First-principles data

zinc-blende AlAs [F4̄3m], (110) surface plane, 12.2 Å thick film | SevenNet-0 (machine-learned potential) | surface energy: 0.59 J/m2